First-principles data

Ir2AgZn3 (Cmmm) was studied in HISS, where its computed band gap equals 0.00 eV.

HfAuAl (F4̄3m, cubic) was studied in HSE06, where its computed band gap equals 1.05 eV.

Within HSE06, Ba₂Bi (I4/mmm, tetragonal) is found to have a computed band gap of 0.00 eV.

CoIr3Sb4Te4 (R3) was studied in HSE06, where its computed band gap equals 1.16 eV.

TiVGe (I4/mmm, tetragonal) (under uniaxial strain of +0.5% in the [100] direction) was studied in HSEsol, where its computed band gap equals 0.00 eV.

SrB2Te4 (Cccm) was studied in revPBE0, where its computed band gap equals 1.82 eV.

HfTi4S10 (C2/m) (+0.8% biaxial strain in the (001) plane) was studied in PBEsol0, where its computed band gap equals 1.41 eV.

Nb₇Cu (P4/mmm, tetragonal) (cell parameters taken from Nb₇Au) was studied in HSE06, where its computed band gap equals 0.00 eV.